Formula; Case; Theory; Shortest Rh-Rh distance within the cluster [Å]; Shortest distance to a surface O atom [Å]; Net Bader charge on the cluster [e]; Net Hirshfeld spin moment on the cluster [μB]; Adhesion energy against the free cluster frozen in this shape (positive if bound) [eV]
Rh_2/m-WO3(001) (clean surface); most favorable lying-down configuration; r²SCAN+rVV10; 2.54; 2.01; 1.06; 2.9; 4.53